Computed values

Calculations on ordered In$_{0.75}$Al$_{0.25}$As (P-43m) with r²SCAN+rVV10 yield a modulus of rigidity (G) of 31.7 GPa, an E-modulus of 81.7 GPa, a Poisson's ratio ν of 0.29, a mass per unit volume of 5.23 g cm⁻³, a bulk modulus of 64.3 GPa and a universal anisotropy of 0.65.